First-principles data

At the MACE-MPA-0 (machine-learned potential) level, GST-124 (GeSb₂Te₄) [R3m, #160] (remark: doubtful: it includes the strain energy of another functional's geometry) shows a ΔE relative to R3̄m of -115.7 meV per atom. According to CHGNet 0.3.0+D3(BJ) (machine-learned potential), HgMgSeTe [R3m] (+4.5% shear strain between [11-20] and [0001]) (remark: doubtful: it relaxed to a cell whose proportions differ from the given one's by over 8%) has a minimum optical phonon frequency ω_min at the Γ point (imaginary modes negative) of 10.87 cm^-1. According to PBE+U, ordered Hf₀.₂₅Ti₀.₇₅O₂ [Cm, #8] has a computed electronic band gap of 2.67 eV. At the PBE+D3(BJ) level, Sn3As4 [Fd-3m] (remark: doubtful) shows a density of states within about 0.4 eV of the Fermi energy of 0.516 states/eV per atom.